{"formula": "hafnium zirconate (HfZrO4)", "sg": "P2_1", "case": "Al_Hf defect, chemically ordered alloy", "xc": "DD-RSH-CAM", "distance from the Al atom to its nearest neighbour, O (charge +1) [Å]": 1.82, "displacement of the Al atom from the lattice site (charge +1) [Å]": 0.47, "distance from the Al atom to its nearest neighbour, O (charge -1) [Å]": 1.87, "displacement of the Al atom from the lattice site (charge -1) [Å]": 0.27}
{"formula": "gas-phase reaction MnBr3 → MnBr2 + Br", "xc": "PBE0-D3(BJ)", "Mn-Br distance to the leaving ligand in the reactant [Å]": 2.289, "total Wiberg-Mayer bond order to the leaving ligand": 0.71, "relaxed force constant of the bond that breaks [N/m]": 192, "Bader charge on the leaving ligand in the reactant [e]": -0.48, "electronic dissociation energy to unrelaxed fragments [kJ/mol]": 206}
{"formula": "amorphous Ga-Zn oxide (Ga:Zn = 1:2)", "case": "Ga atom (bonded to 4 O; 3.92 Å from the defect) at an O vacancy holding one H (charge -1; as H on metal; the missing O was bonded to 4 Zn; nearest metals Zn at 1.6 Å, Zn at 1.8 Å, Zn at 1.9 Å, Zn at 2.1 Å and Zn at 2.9 Å)", "xc": "HSE06 on r2SCAN geometries", "remark": "such values missed their lab check; a learned potential made the glass; it may ionize in a larger cell; metals trap two of the electrons, and in HSE06 such forms are almost never as stable as charge +1", "quadrupole coupling C_Q of ⁷¹Ga [MHz]": 18.0}
{"formula": "gas-phase reaction InF3(NCMe) → InF3 + MeCN", "case": "NCMe: acetonitrile", "xc": "a collision-limit estimate on ωB97M(2)//PBE0-D3(BJ)", "remark": "not checked against measurements", "log10 of an upper bound on the high-pressure rate constant in s⁻¹ (200 °C)": 4.8, "log10 of an upper bound on the high-pressure rate constant in s⁻¹ (300 °C)": 6.9, "log10 of an upper bound on the high-pressure rate constant in s⁻¹ (400 °C)": 8.3}